Calculated properties

## Al1 Rh1 (space group Pm-3m), platinum diffusion via vacancies, on the Rh sublattice, in a pair with one Rh vacancy
optB86b-vdW on r2SCAN geometries results
remark: the same calculation in r2SCAN missed its lab check; an upper bound
activation energy of diffusion at a fixed vacancy concentration: 3.17 eV